HSE06 run on Cs2NiFeO4 (P222_1) finished: max. atomic moment = 3.69 μB, J_s = 0.00 T, lowest energy among non-FM spin configurations, referenced to FM = -312 meV per magnetic atom
r2SCAN+U+rVV10 run on TiIrF5 (C2/m) (remark: the magnetic order is undecided) finished: max. atomic moment = 0.40 μB, J_s = 0.06 T, lowest energy among non-FM spin configurations, referenced to FM = 0.0 meV per magnetic atom
r2SCAN run on CoAgSnGe2 (P1) finished: max. atomic moment = 1.06 μB, J_s = 0.00 T, unsigned degree of spin polarisation at E_F = 3 %, lowest energy among non-FM spin configurations, referenced to FM = -25 meV per magnetic atom
r2SCAN+U run on Mg7FeV6O14 (P-1) finished: max. atomic moment = 3.43 μB, J_s = 0.00 T, lowest energy among non-FM spin configurations, referenced to FM = -217 meV per magnetic atom